Compound; Space group; Functional; Remark; top zone-centre optical mode [1/cm]
BaPbTe2; P4/mmm; PET-OMAD-S (machine-learned potential); without LO-TO splitting; 131